Simulation summary

- BN in F-43m, Si on B's site next to a vacancy of B, charge -1, spin 1/2, about Cs symmetry, nucleus: B with 4 N at 1.52 to 1.58 Å, 1.52 Å from the atom with the most spin, mean of 2 alike: HSE06 quadrupole coupling eQVzz/h of ¹¹B 0.42 MHz, field-gradient asymmetry η 0.64, net spin on the atom (in its Voronoi cell) -0.007 electrons, net s spin on the atom (in its PAW sphere) -0.004 electrons, net p spin on the atom (in its PAW sphere) -0.014 electrons